DFT results

The reaction SiH3* + H* → SiH2* + H2(g) (elimination from an adsorbed fragment; the group's H leaves with the other site's H, and its Si atom bonds to that site) at an atom of a step's edge and a top atom bonded to it (Si-SiH3 and C-H) on otherwise H-covered 4H-SiC(000-1) with bilayer steps (2.62 nm² cell) was studied in transition-state theory on rev-vdW-DF2//r2SCAN+rVV10 (remark: not checked against measurements), where its log10 of the rate constant of crossing the barrier in s⁻¹ (1100 °C) equals -0.1, its log10 of the rate constant of crossing the barrier in s⁻¹ (1350 °C) equals 1.9 and its log10 of the rate constant of crossing the barrier in s⁻¹ (1600 °C) equals 3.4.
Within transition-state theory on ωB97M-V//r2SCAN+rVV10, the reaction SiCl2(g) + Cl* → SiCl3* (insertion in a surface bond) at a surface Si atom on biaxially strained Cl-covered Si(001)-(2×1), ε = +1.5% (A = 2.44 nm² per surface cell) (remark: not checked against measurements) is found to have a log10 of the rate constant of crossing the barrier in s⁻¹ (from the adsorbed state, 800 °C) of 9.2.